4H-AlN by DFT (r2SCAN) → bulk modulus 211 GPa [experiment: AlN (wurtzite, P63mc): bulk modulus = 209.5 GPa (derived from measured elastic constants)]